Computed values

PdRu2Zr3 (space group Cmmm, No. 65), wavelength: 633, thickness: 10 | PBE | volume-normalized absorption cross-section of a small spherical particle in water, averaged over λ = 700–1350 nm: 5.3 μm² per μm³ | avg. imaginary dielectric constant from band-to-band transitions (800–2500 nm): 42.0
InNi3C (space group Pm-3m, No. 221) | r2SCAN | volume-normalized absorption cross-section of a small spherical particle in water, averaged over λ = 700–1350 nm: 8.3 μm² per μm³ | volume-normalized absorption cross-section of a small spherical particle in water, averaged over λ = 400–700 nm: 17.5 μm² per μm³
YNi2Ge2 (space group I4/mmm) | r2SCAN | volume-normalized absorption cross-section of a small spherical particle in water, averaged over λ = 700–1350 nm: 8.8 μm² per μm³ | volume-normalized absorption cross-section of a small spherical particle in water, averaged over λ = 400–700 nm: 19.7 μm² per μm³
VZrP (space group Pnma, No. 62) | r2SCAN | volume-normalized absorption cross-section of a small spherical particle in water, averaged over λ = 700–1350 nm: 4.9 μm² per μm³ | volume-normalized absorption cross-section of a small spherical particle in water, averaged over λ = 400–700 nm: 13.3 μm² per μm³
YNiSi2 (space group Cmcm) | r2SCAN | volume-normalized absorption cross-section of a small spherical particle in water, averaged over λ = 700–1350 nm: 7.7 μm² per μm³ | volume-normalized absorption cross-section of a small spherical particle in water, averaged over λ = 400–700 nm: 14.9 μm² per μm³
IrRh4Sc (space group C2/m, No. 12) | r2SCAN | volume-normalized absorption cross-section of a small spherical particle in water, averaged over λ = 700–1350 nm: 2.1 μm² per μm³ | volume-normalized absorption cross-section of a small spherical particle in water, averaged over λ = 400–700 nm: 11.4 μm² per μm³
L12 Pt3In (space group Pm-3m) | r2SCAN | volume-normalized absorption cross-section of a small spherical particle in water, averaged over λ = 700–1350 nm: 4.0 μm² per μm³ | volume-normalized absorption cross-section of a small spherical particle in water, averaged over λ = 400–700 nm: 12.3 μm² per μm³
InAu3Sb2 (space group Cmcm, No. 63) | r²SCAN+rVV10 | volume-normalized absorption cross-section of a small spherical particle in water, averaged over λ = 700–1350 nm: 2.4 μm² per μm³ | volume-normalized absorption cross-section of a small spherical particle in water, averaged over λ = 400–700 nm: 14.0 μm² per μm³
pyrite-type RhTe2 | r2SCAN | volume-normalized absorption cross-section of a small spherical particle in water, averaged over λ = 700–1350 nm: 7.0 μm² per μm³ | volume-normalized absorption cross-section of a small spherical particle in water, averaged over λ = 400–700 nm: 9.5 μm² per μm³
RhNbSi (space group Pnma, No. 62) | r2SCAN | volume-normalized absorption cross-section of a small spherical particle in water, averaged over λ = 700–1350 nm: 3.1 μm² per μm³ | volume-normalized absorption cross-section of a small spherical particle in water, averaged over λ = 400–700 nm: 11.4 μm² per μm³
Zn6Rh4Sr (space group P-6m2, No. 187), wavelength: 633, thickness: 10 | PBEsol | volume-normalized absorption cross-section of a small spherical particle in water, averaged over λ = 700–1350 nm: 4.4 μm² per μm³ | avg. imaginary dielectric constant from band-to-band transitions (800–2500 nm): 47.1
Sn2SbTe2 (space group I4/mmm, No. 139) | r2SCAN | volume-normalized absorption cross-section of a small spherical particle in water, averaged over λ = 700–1350 nm: 2.4 μm² per μm³ | volume-normalized absorption cross-section of a small spherical particle in water, averaged over λ = 400–700 nm: 8.5 μm² per μm³
hexagonal Pd2Ge | r2SCAN | volume-normalized absorption cross-section of a small spherical particle in water, averaged over λ = 700–1350 nm: 5.9 μm² per μm³ | volume-normalized absorption cross-section of a small spherical particle in water, averaged over λ = 400–700 nm: 15.0 μm² per μm³
SnIn4 (space group P-3m1, No. 164) | r²SCAN+rVV10 | volume-normalized absorption cross-section of a small spherical particle in water, averaged over λ = 700–1350 nm: 0.9 μm² per μm³ | volume-normalized absorption cross-section of a small spherical particle in water, averaged over λ = 400–700 nm: 3.1 μm² per μm³
NiAs2 (space group Fm-3m, No. 225), wavelength: 633, thickness: 10 | PBEsol | volume-normalized absorption cross-section of a small spherical particle in water, averaged over λ = 700–1350 nm: 3.7 μm² per μm³ | avg. imaginary dielectric constant from band-to-band transitions (800–2500 nm): 59.6
ordered ZrSb0.5P0.5 (space group P6_3/mmc, No. 194) | r2SCAN | volume-normalized absorption cross-section of a small spherical particle in water, averaged over λ = 700–1350 nm: 5.9 μm² per μm³ | volume-normalized absorption cross-section of a small spherical particle in water, averaged over λ = 400–700 nm: 12.4 μm² per μm³
SnAu2Sb3 (space group R-3, No. 148) | r²SCAN+rVV10 | volume-normalized absorption cross-section of a small spherical particle in water, averaged over λ = 700–1350 nm: 3.2 μm² per μm³ | volume-normalized absorption cross-section of a small spherical particle in water, averaged over λ = 400–700 nm: 10.4 μm² per μm³
1T-PdSe2 (space group P-3m1) | r²SCAN+rVV10 | volume-normalized absorption cross-section of a small spherical particle in water, averaged over λ = 700–1350 nm: 3.8 μm² per μm³ | volume-normalized absorption cross-section of a small spherical particle in water, averaged over λ = 400–700 nm: 13.1 μm² per μm³
AlMo2Nb (space group P4_2/mmc, No. 131) | r2SCAN | volume-normalized absorption cross-section of a small spherical particle in water, averaged over λ = 700–1350 nm: 3.5 μm² per μm³ | volume-normalized absorption cross-section of a small spherical particle in water, averaged over λ = 400–700 nm: 9.2 μm² per μm³
Ga2Pt2Sr (space group I4/mmm, No. 139) | r2SCAN | volume-normalized absorption cross-section of a small spherical particle in water, averaged over λ = 700–1350 nm: 4.7 μm² per μm³ | volume-normalized absorption cross-section of a small spherical particle in water, averaged over λ = 400–700 nm: 25.3 μm² per μm³
NiLi2Si (space group R-3m, No. 166) | r2SCAN | volume-normalized absorption cross-section of a small spherical particle in water, averaged over λ = 700–1350 nm: 7.7 μm² per μm³ | volume-normalized absorption cross-section of a small spherical particle in water, averaged over λ = 400–700 nm: 28.9 μm² per μm³